At the HSE06 level, Hf2CoNi (P4/mmm) shows a near-Fermi-level density of states (DOS, window half-width ≈ 0.4 eV) of 0.635 states/eV per atom.

According to r2SCAN, a Li-on-Zn substitution (Li_Zn) in SrAu3Zn2 (P6/mmm) (8.33% Li doping) has a near-Fermi-level density of states (DOS, window half-width ≈ 0.4 eV) of 0.369 states/eV per atom.

According to r2SCAN, a Ni-on-Pt substitution (Ni_Pt) in Ti2Pt2Pd (P4/mbm) (1 out of 12) has a near-Fermi-level density of states (DOS, window half-width ≈ 0.4 eV) of 0.626 states/eV per atom.

According to HSE12s, a Sb-on-Sn substitution (Sb_Sn) in Pd3Sn2S2 (I2_13) (1 out of 8) has a near-Fermi-level density of states (DOS, window half-width ≈ 0.4 eV) of 0.273 states/eV per atom.

At the r2SCAN level, a neutral Pt monovacancy (V_Pt) (site 1 of 5) in ScPt12Sn3 (P4/mmm) (32-site supercell) shows a near-Fermi-level density of states (DOS, window half-width ≈ 0.4 eV) of 0.425 states/eV per atom.

According to TM, a Ca-on-Mo substitution (Ca_Mo) in cubic perovskite BaMoO3 (Pm-3m) (1 out of 8) has a near-Fermi-level density of states (DOS, window half-width ≈ 0.4 eV) of 0.356 states/eV per atom.

According to HSEsol+SOC, a neutral Ge vacancy (next to 2 Ge and 2 Si) in Ge3Si8C (Cm) (36-atom cell) has a near-Fermi-level density of states (DOS, window half-width ≈ 0.4 eV) of 0.061 states/eV per atom.

At the r2SCAN level, a neutral Zr monovacancy (V_Zr) (site 1 of 3) in Zr5TaZn4 (P4/mmm) (40-site supercell) shows a near-Fermi-level density of states (DOS, window half-width ≈ 0.4 eV) of 0.839 states/eV per atom.